DFT results

Li5N2H2Br (I4/mmm) by r2SCAN meta-GGA => density 2.08 g cm⁻³, ΔE vs. competing phases 47 meV/atom, E<sub>coh</sub> 3.11 eV per atom
RhAsTe (P2<sub>1</sub>3) by r2SCAN meta-GGA => density 8.50 g cm⁻³, ΔE vs. competing phases 8 meV/atom, E<sub>coh</sub> 4.08 eV per atom [experimental value: RhAsTe (pyrite type, Pa-3): density = 8.66 g/cm³ (298 K, X-ray density)]